First-principles data

formula & symmetry & system & method & remark & result \\
\hline
trigonal Sr3NbFe2O9 & P-3m1, #164 & neutral V_{Fe} defect, cell size N_atoms = 45 & r²SCAN & - & average outward movement of the atoms coordinating the defect site 0.179 Å; largest atomic shift in the host crystal 0.237 Å \\
orthorhombic SrCuInS3 & Cmcm, #63 & - & RS-DDH & - & calculated largest gap near EF 1.599 eV; calculated highest occupied to lowest unoccupied eigenvalue gap 1.599 eV \\
4Hb-TaSe2 & - & P_{Se} defect (site 1 of 2), 1-in-24 replacement & rVV10 & - & ΔE_sub 0.6 eV \\
CaLa2In9 & P4/mmm & neutral In vacancy (site 3 of 4), 24-atom cell, from the pure elements & GGA-PBEsol & - & defect formation enthalpy ΔHf 1.3 eV \\
K4Au4SeS7 & Imm2 & - & SCAN & doubtful: it includes the strain energy of another functional's geometry & mixing enthalpy with respect to P4/mbm KAuSe2 and P4/mbm KAuS2 2.538 meV/atom \\
monoclinic YRuO4 & P2_1/c, #14 & - & SevenNet-l3i5 (machine-learned potential) & without LO-TO splitting & maximum zone-center phonon frequency (no LO-TO splitting) 678 cm⁻¹ \\
MgCdSe2 & Cm & (010) surface, 10.6 Å film & HISS+SOC & - & electron affinity (EA) 3.6 eV \\
monoclinic HfTi11N16 & Pm, #6 & - & HSE & doubtful: the cell and its end members may not have kept one structure & mixing enthalpy with respect to Pnma Hf3N4 and Pnma Ti3N4 8.263 meV/atom \\
trigonal NiPt7Sn8 & P-3m1, #164 & - & PBEsol+DMFT & - & largest long-lived d-shell local moment in the paramagnetic state 0.058 Bohr magnetons; largest instantaneous d-shell magnetic moment 0.971 Bohr magnetons; quasiparticle mass enhancement 1.044 \\
trigonal BaMnP2Se8 (10-10) & P-3, #147 & 5.3 Å thick layer & HISS & doubtful & magnetization M 0.4 μB per atom \\
tetragonal Co3Ni & I4/mmm, #139 & - & SevenNet-l3i5 (machine-learned potential) & without LO-TO splitting & maximum zone-center phonon frequency (no LO-TO splitting) 266 cm⁻¹ \\
rhombohedral HgGeF6 & R-3, #148 & O_{F} defect, 1-in-24 replacement & GGA-PBEsol & - & total spin magnetic moment of the cell 1 Bohr magnetons; maximum site-projected spin moment 0.782 Bohr magnetons \\
monoclinic CoNi4Cu3 & P2/m, #10 & - & GGA-PBEsol & - & N(E) within ~0.4 eV of EF 1.235 states/eV per atom; spin polarization near EF -46.98 %; maximum site-projected spin moment 1.732 Bohr magnetons \\
orthorhombic W3MoC4 (100) & Imm2, #44 & 5.8 Å thick layer & HSE & - & E_vac − EF 4.6 eV \\
Si2Te3 & - & Al_{Si} defect (4-fold site) in a sheet, 1-in-16 replacement & WC & - & E_vac − EF 4.7 eV \\
trigonal InAlAsSb & P3m1, #156 & neutral In_{As} defect (next to 1 Al and 3 In), relative to the pure elements, supercell of 32 atoms & LAK & doubtful: it includes the strain energy of another functional's geometry & defect formation enthalpy ΔHf 2.5 eV \\
hexagonal Sb2Te & - & Se_{Te} defect (3-fold site), 8.33% Se-doped & r2SCAN+D3(BJ) & - & unit-cell edge length a 4.295 Å; cell length c 17.75 Å; average distance from the dopant site to its 3 nearest neighbors 2.824 Å; change in average atomic volume -0.679 % \\
tetragonal HfTiZn2 & P4/mmm, #123 & Nb_{Ti} defect, 1-in-8 replacement & GGA-PBEsol & - & ΔE_sub 0.7 eV \\
monoclinic Y5TiN6 & C2/m, #12 & P_{N} defect (site 1 of 2), 1-in-18 replacement & HSE & - & N(E) within ~0.4 eV of EF 0.138 states/eV per atom \\
rhombohedral BaSrPdGa (11-20) & R3m, #160 & 6.7 Å thick layer & rev-vdW-DF2 & - & N(E) within ~0.2 eV of EF 0.986 states/eV per atom \\
triclinic NaBH3 & P-1, #2 & - & GGA-PBEsol & - & volume 9 Å³ per atom \\
tetragonal Ga2GeS & I-42d, #122 & - & r²SCAN & - & unit-cell edge length a 5.583 Å; cell length c 11.33 Å; density 4.592 g/cm^3; mean nearest-neighbor separation 2.420 Å; minimum atomic pair distance r_min 2.410 Å \\
HfW2RuO8 & Cmm2 & - & PBEsol+DMFT & - & largest long-lived d-shell local moment in the paramagnetic state 0.055 Bohr magnetons; largest instantaneous d-shell magnetic moment 1.277 Bohr magnetons; quasiparticle mass enhancement 1.025 \\
tetragonal BaCaZn (110) & P4/nmm, #129 & 8.1 Å thick layer & HSE & doubtful: it includes the strain energy of another functional's geometry & surface energy σ 0.4 J m⁻² \\